First-principles data

| Compound | Symmetry | Method | Electronic density of states near the Fermi level (within about 0.2 eV) [states/eV per atom] | Near-EF spin polarization [%] | Highest spin magnetic moment among all atomic sites [μ_B] |
|---|---|---|---|---|---|
| AlV3C2N2 | No. 187 | DFT-r2SCAN | 0.354 | 25.60 | 0.744 |